Compound, System, Method, Remark, Activation energy barrier (Ea) [eV], "Eb,rev referenced to the adsorbed products [eV]"
"hydroxylated α-Al2O3(0001), with 15.3 bridging OH per nm²", "reaction O-H* + O-SiH2(NEt2)* → (O)2SiH2* + HNEt2 (later ligand exchange; following O-H* + SiH2(NEt2)2 → O-SiH2(NEt2)* + HNEt2; the grafted Si is bonded to one O of the surface), 1.37 nm² cell", rev-vdW-DF2//r²SCAN+rVV10, r2SCAN+rVV10 missed its lab check on barriers; a higher saddle may lie on the way, 0.76, 0.35